Within HSE06, the (100) surface plane of Sc₂GeO₅ (space group C2/c) (top layer O, then ScO, GeO, ScO, O, O, ScO, GeO, ScO, O, O and ScO, from the bulk band edges) is found to have an electron affinity χ of 1.47 eV.
The (210) surface of Ba2HfTe2S2 (space group I4/mmm) (ending in Ba2HfTe2S2 over Ba2HfTe2S2, from the bulk band edges) was studied in HSE06, where its electron affinity χ equals 4.15 eV.
The (112̄0) surface plane of TlMnAs₃S₆ (space group P31c) (top layer S, then As (out of AsS) and S, from the bulk band edges) was studied in HSE06, where its electron affinity χ equals 4.22 eV.
Within HSE06, the (111) surface of CaCoTe2O8 (space group Cmmm) (ending in half a plane of CoO2 over O, from the bulk band edges) is found to have an electron affinity χ of 5.73 eV.
The (001) surface plane of weberite-type Pr₃NbO₇ (top layer a half-occupied layer of PrNb, then 2 O, from the bulk band edges) was studied in r²SCAN (remark: 4f levels left out), where its electron affinity χ equals 2.30 eV.
The (100) surface of IrSb2 (space group P21/c) (ending in Sb over Ir, from the bulk band edges) was studied in HSE06, where its electron affinity χ equals 4.08 eV.
Within HSE06, the (010) surface plane of Sr₂MgN₂ (space group Ibam) (top layer Sr, then N, from the bulk band edges) is found to have an electron affinity χ of 0.41 eV.
The (110) surface plane of BiScO₃ (space group C2/c) (top layer a half-occupied layer of Sc, then O, from the bulk band edges) was studied in HSE06, where its electron affinity χ equals 1.93 eV.
Within HSE06, the (0001) surface plane of hexagonal Ge₂Sb₂Te₅ (space group P3̄m1) (top layer Te, then Sb, from the bulk band edges) is found to have an electron affinity χ of 4.04 eV.
Within HSE06, the (103) surface plane of AgCuHgSiSe₄ (space group I4̄) (top layer Ag, then Se, from the bulk band edges) is found to have an electron affinity χ of 4.94 eV.
Within r2SCAN+rVV10, the (001) surface plane of SrLaGaS₄ (space group P2₁/m) (top layer Sr, then S, from the bulk band edges) is found to have an electron affinity χ of 1.86 eV.
The (101) surface of Hf7ZrO16 (space group I-4m2) (ending in 2 O over 2 O and Hf3Zr, from the bulk band edges) was studied in HSE06, where its electron affinity χ equals 1.97 eV.
The (001) surface of C12H10Cl3N2Sb (space group P-1) (ending in Cl over 5 H, from the bulk band edges) was studied in HSE06, where its electron affinity χ equals 3.69 eV.
The (110) surface plane of BaMg₂Ti₂O₇ (space group Imm2) (top layer a half-occupied layer of O, then Ba, from the bulk band edges) was studied in HSE06, where its electron affinity χ equals 0.93 eV.
The (101) surface plane of La₂O₂Te (space group I4/mmm) (top layer La, then O, from the bulk band edges) was studied in r²SCAN, where its electron affinity χ equals 0.40 eV.
The (101̄0) surface plane of GaAlN₂ (space group P3m1) (top layer GaN, then AlN, from the bulk band edges) was studied in HSE06, where its electron affinity χ equals 2.24 eV.
Within HSE06, the (001) surface plane of SrHfO₃ (space group Cmcm) (top layer O, then Hf₂O₂, from the bulk band edges) is found to have an electron affinity χ of 0.94 eV.
In experiments on GeTe (R3m), the electron affinity is 4.2 eV (2e+20 carriers per cm³, from Al-Al2O3-GeTe junction, tunnelling). Within HSE06, the (112̄0) surface plane of α-GeTe (space group R3m) (top layer GeTe, then GeTe, from the bulk band edges) is found to have an electron affinity χ of 3.90 eV.
Within r2SCAN+rVV10, the (011) surface of SbN2F5 (space group Immm) (ending in N over N, from the bulk band edges) is found to have an electron affinity χ of 5.65 eV.
The (100) surface of GeSe2 (space group Ibam) (ending in Se over Ge, from the bulk band edges) was studied in r2SCAN+rVV10, where its electron affinity χ equals 4.85 eV.
The (101̄1) surface plane of KPO₂NH (space group R3̄) (top layer O (out of O₂N), then H, PNH, ON (out of O₂N) and O, from the bulk band edges) was studied in HSE06, where its electron affinity χ equals 1.48 eV.
Within HSE06, the (101) surface plane of SrV₃O₇ (space group Pmmn) (top layer O (out of VO), then 2 O, Sr, V (out of VO) and 2 O, from the bulk band edges) is found to have an electron affinity χ of 2.72 eV.
Within HSE06, the (001) surface plane of MgCdSi₂As₄ (space group I4̄) (top layer a half-occupied layer of CdSi, then 2 As, from the bulk band edges) is found to have an electron affinity χ of 3.19 eV.
The (112̄0) surface plane of Ba₃Sr₃As₂P₄ (space group P6̄2m) (top layer a half-occupied layer of Sr, then 2 Ba, from the bulk band edges) was studied in r2SCAN+rVV10, where its electron affinity χ equals 1.98 eV.